First-principles data

ωB97X-D3(BJ) predicts that gaseous Fe(CO)4(PF3)⁺ (doublet, cation of: tetracarbonyl(trifluorophosphine)iron) has a ZPE correction of 1.221 eV.
ωB97X-D3(BJ) predicts that gaseous SeMe(NiPr2)⁺ (doublet, cation of: (diisopropylamido)(methyl)selenium) (remark: the ion is at best metastable) has a ZPE correction of 6.395 eV.
ωB97X-D3(BJ) predicts that gaseous CoCp(thf)⁻ (quartet, in loosely held pieces, anion of: (cyclopentadienyl)(tetrahydrofuran)cobalt) (remark: the ion is at best metastable) has a ZPE correction of 5.454 eV.
ωB97X-D3(BJ) predicts that gaseous Fe(acac)3 (name: tris(acetylacetonato)iron) has a ZPE correction of 9.297 eV.
ωB97X-D3(BJ) predicts that gaseous CrO2(OH)(OtBu) (name: (tert-butoxo)(hydroxo)dioxochromium) has a ZPE correction of 4.040 eV.
ωB97X-D3(BJ) gives gaseous ZrH(vinyl)3 (name: hydridotrivinylzirconium) a ZPE correction of 3.538 eV.
ωB97X-D3(BJ) gives gaseous WCl5(NEt2)⁺ (doublet, cation of: pentachloro(diethylamido)tungsten) (remark: the ion is at best metastable) a ZPE correction of 4.022 eV.
ωB97X-D3(BJ) predicts that gaseous SnCl3(hfac)⁺ (doublet, cation of: trichloro(hexafluoroacetylacetonato)tin) has a ZPE correction of 1.905 eV.
ωB97X-D3(BJ) gives gaseous TaCl4(Me-amd)⁻ (doublet, anion of: tetrachloro(N,N'-dimethylacetamidinato)tantalum) a ZPE correction of 3.712 eV.
ωB97X-D3(BJ) predicts that gaseous AsH2(hmds)⁺ (doublet, cation of: (bis(trimethylsilyl)amino)arsine) has a ZPE correction of 6.737 eV.
ωB97X-D3(BJ) predicts that gaseous NbO(OH)(OiPr)2 (name: hydroxodiisopropoxooxoniobium) has a ZPE correction of 5.831 eV.
ωB97X-D3(BJ) predicts that gaseous Y(NEtMe)2(OH)⁺ (doublet, rearranged, cation of: bis(ethylmethylamido)(hydroxo)yttrium) has a ZPE correction of 6.320 eV.
ωB97X-D3(BJ) predicts that gaseous Mg(iPr)2 (name: diisopropylmagnesium) has a ZPE correction of 5.025 eV.
ωB97X-D3(BJ) predicts that gaseous ScCp2Br (name: bromobis(cyclopentadienyl)scandium) has a ZPE correction of 4.666 eV.
ωB97X-D3(BJ) predicts that gaseous Te(tBu)Cl (name: (tert-butyl)chlorotellurium) has a ZPE correction of 3.357 eV.
ωB97X-D3(BJ) gives gaseous Cu(acac)(py)⁻ (doublet, anion of: (acetylacetonato)(pyridine)copper) a ZPE correction of 5.421 eV.